DFT results

Measurements on CrCl3 (phase not stated) find a formation enthalpy of -556.5 kJ/mol (298 K). Calculations on rhombohedral CrCl3 in R-3 with DFT (r2SCAN) yield a ΔH_f of -1.53 eV atom⁻¹.

With r²SCAN+rVV10, we obtain for Ag2GeTe3 in Imm2 a ΔH_f of -0.04 eV atom⁻¹.

With DFT (r2SCAN), we obtain for B₆Gd₂Os in Pbam a ΔH_f of -0.64 eV atom⁻¹.

Experimentally, KPF6 (phase not stated) has a formation enthalpy of -2337 kJ/mol. With PBE0, we obtain for potassium hexafluorophosphate in F4̄3m a ΔH_f of -2.94 eV atom⁻¹.